[PBEsol on r2SCAN geometries] Ni interstitial in a-CaMgSi₂O₆, total charge +1, sample mean over the set of cells (remark: not checked against measurements; a learned potential made the glass): Em (10 Å, from lowest-energy site) = 1.17 eV
[r2SCAN + one-dimensional multiphonon theory with HSE06 coupling] InGaZnO₄ [#10], silver-for-gallium substitution, ordered-cation model, N↑ − N↓ equivalent to 1 μB at q = -1 and 0 μB at q = -2 (remark: one charge would lose its carrier to a band; depends on where the coupling is taken; such values missed their lab check badly, and real capture can be far faster): electron-capture cross section of the -1 charge state at room temperature, direct multiphonon process = 1.2e-22 cm²